Task: estimate the rev-vdW-DF2 result for a two-dimensional (2D) nanosheet of monoclinic 1T'-tungsten(IV) telluride (3-layer-thick film).
Answer: near-Fermi-level density of states (DOS, window half-width ≈ 0.2 eV) 0.191 states/eV per atom

Task: estimate the MACE-MPA-0 (machine-learned potential) result for scandium incorporated on the niobium sublattice (Sc_Nb) in CaNb2Ir2 (#139) (1 out of 10).
Answer: energy of substitution -0.80 eV

Task: estimate the LDA result for Pd2AgSn (#225).
Answer: near-Fermi-level density of states (DOS, window half-width ≈ 0.4 eV) 0.380 states/eV per atom

Task: estimate the LDA (VWN) result for a slab model of the (110) surface of Ta2WCu (around 9 angstroms thick, outermost copper swapped out for platinum).
Answer: near-Fermi-level density of states (DOS, window half-width ≈ 0.2 eV) 0.783 states/eV per atom